Crystal, Symmetry, Case, Theory, Remark, Residual resistivity ρ0 [micro-ohm cm], Residual electrical resistivity normalized by defect concentration [μΩ cm per % of sites]
orthorhombic TiSi2, "Fddd, #70", "Hf randomly substituted for Ti, mean over directions with stationary atoms, defect-to-lattice-site ratio 6.2:100, or 19% of the titanium positions", r²SCAN + Kubo-Greenwood on PBEsol geometries, "over 15% unsure, as the sampled cells differ; the extrapolation to zero broadening is over 20% unsure; unreliable and perhaps mostly an artifact, as the method gives even the perfect crystal a sizable resistivity", 3.5, 0.57